DFT results

compound & symmetry & case & theory & remark & result \\
\hline
α-quartz SiO$_{2}$ & - & Te replacing O, charge +1, spin 1/2, about C1 symmetry, nucleus: Si with 3 O at 1.59 to 1.60 Å and 1 Te at 2.47 Å, 2.47 Å from the atom with the most spin, mean of 2 alike & r²SCAN on HSE06 geometries & - & Voronoi atomic spin population ρ 0.000 electrons \\
monoclinic HfO2 & P21/c & Br on O's site, charge 0, spin 1/2, on the O site with 3 Hf at a mean 2.08 Å, about C1 symmetry, nucleus: Hf with 7 O at 2.05 to 2.24 Å, 3.47 Å from the atom with the most spin & DD-PBE0 on HSE06 geometries & - & Voronoi atomic spin population ρ 0.011 electrons \\
bixbyite Y$_{2}$O$_{3}$ & - & complex of Ge replacing Y and a vacant Y site, charge -1, spin 1/2, on the Y site with 6 O at a mean 2.28 Å and the Y site with 6 O at a mean 2.28 Å, about C1 symmetry, nucleus: Y with 6 O at 2.24 to 2.33 Å, 5.05 Å from the atom with the most spin & HSE & this charge is never the stable one & Voronoi atomic spin population ρ 0.001 electrons; l = 1 component of the spin population in the atom's PAW sphere 0.001 electrons; atomic d spin population ρ$_{d}$ (PAW sphere) 0.001 electrons \\
zincblende GaP & - & complex of Te replacing P and a vacant Ga site, charge -1, spin 1/2, about Cs symmetry, nucleus: Ga with 4 P at 2.33 to 2.39 Å, 5.88 Å from the atom with the most spin, mean of 2 alike & HSE & - & Voronoi atomic spin population ρ 0.009 electrons; s-orbital spin population in the atom's PAW sphere 0.001 electrons; l = 1 component of the spin population in the atom's PAW sphere 0.007 electrons; atomic d spin population ρ$_{d}$ (PAW sphere) 0.002 electrons \\
tetragonal HfSiO$_{4}$ & I4$_{1}$/amd & complex of P replacing Si and Ti replacing Hf, charge -3, spin 1, about C1 symmetry, nucleus: Si with 4 O at 1.60 to 1.63 Å, 3.49 Å from the atom with the most spin & HSE & - & Voronoi atomic spin population ρ 0.005 electrons; s-orbital spin population in the atom's PAW sphere 0.001 electrons; l = 1 component of the spin population in the atom's PAW sphere 0.002 electrons; atomic d spin population ρ$_{d}$ (PAW sphere) 0.001 electrons \\
sapphire (Al$_{2}$O$_{3}$) & - & complex of Zn replacing Al and Zn replacing Al, charge 0, spin 1, about Ci symmetry, nucleus: Zn with 6 O at 1.91 to 2.16 Å, part of the defect, 1.98 Å from the atom with the most spin, mean of 2 alike & HSE & HSE06, which gave the structure, may spread the hole too far & Voronoi atomic spin population ρ 0.065 electrons; s-orbital spin population in the atom's PAW sphere -0.013 electrons; l = 1 component of the spin population in the atom's PAW sphere -0.013 electrons; atomic d spin population ρ$_{d}$ (PAW sphere) 0.091 electrons \\
ZB InP & - & In antisite on the P site, charge +2, spin 1, about C3v symmetry, nucleus: P with 4 In at 2.52 to 2.57 Å, 4.3 Å from the atom with the most spin, mean of 6 alike & DD-PBE0 on HSE06 geometries & the ground state is unsure & Voronoi atomic spin population ρ 0.061 electrons \\
3C-SiC & F-43m & Al on Si's site next to B on C's site, 3C polytype, charge -1, spin 1/2, about C3v symmetry, nucleus: Si with 4 C at 1.87 to 1.89 Å, 4.66 Å from the atom with the most spin, mean of 3 alike & r²SCAN on HSE06 geometries & - & Voronoi atomic spin population ρ 0.006 electrons \\
h-BN & - & complex of a B antisite on the N site and Mg replacing B, at the measured lattice, charge +2, spin 1/2, about Cs symmetry, nucleus: B with 3 N at 1.53 to 1.62 Å, part of the defect and with the most spin & r²SCAN on HSE06 geometries & - & Voronoi atomic spin population ρ 0.467 electrons \\
cubic diamond (C) & - & complex of B at a substitutional site and O at a substitutional site, charge -2, spin 1/2, about C1 symmetry, nucleus: C with 4 C at 1.47 to 1.55 Å, 1.47 Å from the atom with the most spin, the lower in isotropic coupling's size of 2 such & r²SCAN on HSE06 geometries & - & Voronoi atomic spin population ρ -0.008 electrons \\
β-Si$_{3}$N$_{4}$ & - & complex of Al replacing Si and Hf replacing Si, charge 0, spin 1/2, about Cs symmetry, nucleus: Si with 4 N at 1.73 to 1.75 Å, 3.26 Å from the atom with the most spin, mean of 2 alike & DD-PBE0 on HSE06 geometries & - & Voronoi atomic spin population ρ -0.001 electrons \\
m-ZrO$_{2}$ & - & complex of Nb replacing Zr and Sc replacing Zr, charge -1, spin 1/2, about C1 symmetry, nucleus: Zr with 7 O at 2.06 to 2.27 Å, 3.32 Å from the atom with the most spin & DD-PBE0 on HSE06 geometries & - & Voronoi atomic spin population ρ 0.000 electrons \\
rutile SnO2 & P42/mnm & In on Sn's site next to In on Sn's site, charge +1, spin 3/2, about C1 symmetry, nucleus: Sn with 6 O at 2.01 to 2.17 Å, 3.79 Å from the atom with the most spin & PBEsol on HSE06 geometries & a lower, rearranged state exists; a state with opposed spins is lower; the ground state is unsure; not a gapped ground state in this method & Voronoi atomic spin population ρ -0.006 electrons \\
HfZrO4 & Pc & F on O's site next to Ta on Hf's site, polar orthorhombic phase, Hf and Zr in alternate (001) planes, charge -1, spin 1/2, on the O site with 2 Hf and 2 Zr at a mean 2.19 Å, about C1 symmetry, nucleus: Zr with 6 O at 1.99 to 2.29 Å and 1 F at 2.33 Å, 3.88 Å from the atom with the most spin & PBEsol on HSE06 geometries & this charge is never the stable one & Voronoi atomic spin population ρ 0.016 electrons \\
diamond cubic Si & - & complex of Au at a substitutional site and interstitial Mn, charge 0, spin 2, about Cs symmetry, nucleus: Si with 4 Si at 2.32 to 2.36 Å, 4.83 Å from the atom with the most spin & PBEsol on HSE06 geometries & sensitive to the k-mesh & Voronoi atomic spin population ρ 0.050 electrons \\
wurtzite AlN & P6$_{3}$mc & complex of Ge replacing Al and a vacant N site, charge -1, spin 1/2, about Cs symmetry, nucleus: Al with 4 N at 1.86 to 1.90 Å, 5.27 Å from the atom with the most spin, mean of 2 alike & DD-PBE0 on HSE06 geometries & this charge is never the stable one & Voronoi atomic spin population ρ 0.007 electrons \\
alpha-GaN & - & complex of Fe replacing Ga and Sc replacing Ga, charge +1, spin 2, about C1 symmetry, nucleus: Fe with 4 N at 1.87 to 1.94 Å, part of the defect and with the most spin & r²SCAN on HSE06 geometries & - & Voronoi atomic spin population ρ 3.511 electrons \\
diamond-cubic Ge & Fd$\bar{3}$m & interstitial Ti, at the measured lattice, charge +2, spin 1, about C3v symmetry, nucleus: Ge with 4 Ge at 2.43 to 2.52 Å and 1 Ti at 2.61 Å, 2.61 Å from the atom with the most spin & r²SCAN on HSE06 geometries & a mean over unlike nuclei or directions & Voronoi atomic spin population ρ 0.052 electrons \\
hexagonal La2O3 & P-3m1 & Ge on La's site next to a vacancy of O, charge 0, spin 1/2, on the O site with 4 La at a mean 2.39 Å, about Cs symmetry, nucleus: La with 6 O at 2.32 to 2.84 Å, 3.91 Å from the atom with the most spin & DD-PBE0 on HSE06 geometries & this charge is never the stable one & Voronoi atomic spin population ρ 0.079 electrons \\
tetragonal SrTiO$_{3}$ & I4/mcm & Tc replacing Ti, charge 0, spin 3/2, about C1 symmetry, nucleus: Tc with 6 O at 1.97 to 2.00 Å, part of the defect and with the most spin & PBEsol on HSE06 geometries & some of the distortion may be the host's own & Voronoi atomic spin population ρ 1.830 electrons \\
anatase TiO$_{2}$ & I4$_{1}$/amd & vanadium replacing Ti, charge +2, spin 1/2, about C1 symmetry, nucleus: V with 6 O at 1.69 to 2.09 Å, part of the defect, 2.09 Å from the atom with the most spin & PBEsol on HSE06 geometries & a lower, rearranged state exists & Voronoi atomic spin population ρ -0.024 electrons \\
zinc-blende SiGe & F-43m & Ga on Si's site next to Ga on Si's site, an ordered alloy, charge -1, spin 1/2, about C2v symmetry, nucleus: Si with 4 Ge at 2.37 to 2.41 Å, 2.37 Å from the atom with the most spin, mean of 2 alike & DD-PBE0 on HSE06 geometries & the cell is far too small for this state & Voronoi atomic spin population ρ 0.007 electrons \\
zincblende GaAs & F$\bar{4}$3m & Os replacing Ga, charge 0, spin 1/2, about C3v symmetry, nucleus: Ga with 4 As at 2.45 Å, 7.96 Å from the atom with the most spin, mean of 3 alike & DD-PBE0 on HSE06 geometries & sensitive to the k-mesh & Voronoi atomic spin population ρ 0.006 electrons \\
monoclinic Ga$_{2}$O$_{3}$ & - & complex of Fe replacing Ga and Zr replacing Ga, charge +1, spin 5/2, on the Ga site with 6 O at a mean 2.00 Å and the Ga site with 6 O at a mean 2.00 Å, about C1 symmetry, nucleus: Zr with 6 O at 2.01 to 2.17 Å, part of the defect, 3.13 Å from the atom with the most spin & HSE & - & Voronoi atomic spin population ρ 0.001 electrons; s-orbital spin population in the atom's PAW sphere 0.001 electrons \\